Calculated properties

Crystal	Space group	System	Functional	Remark	Result
KCs3H4O4	P1	-	SevenNet-0 (machine-learned potential)	-	bulk elastic modulus 21 GPa
HgMgCaF6	Imm2	-	DFT-PBEsol	-	volume 12.5 Å^3/atom
RbCl2	C2/m	cell parameters taken from CsCl2	PET-OMAD-S (machine-learned potential)	without LO-TO splitting	highest optical phonon frequency at Γ 371 1/cm
Cd5ZnS2Te4	P3m1	-	DFT (r2SCAN)	-	lowest Γ-point phonon frequency excluding acoustic modes (imaginary reported as negative) 19.29 1/cm; average lattice thermal conductivity at 300 K 3.279 W/m·K; κ_ph(300 K) perpendicular to the c axis 3.681 W/m·K; isotopically pure lattice thermal conductivity κ_pure at 300 K, averaged over x, y and z 3.324 W/m·K
NbScO4	I4_1/a	-	DFT (r2SCAN)	-	harmonic mean of the directional hole effective masses 1.848 mₑ; ΔE relative to P2/c 29.28 meV atom⁻¹
BeMgSi2As4	I-42m	-	r2SCAN+SOC	-	E_f -0.29 eV/atom
In8P7As	P3m1	-	rMS-RPBEl	-	harmonic mean of the directional hole effective masses 0.199 mₑ
RhPt	Pm-3m	-	hybrid DFT (HSE06)	-	mean density of states in a window of roughly ±0.2 eV centred on E_F 0.800 states/eV per atom; ⟨v_F⟩ 7.444 10⁵ m/s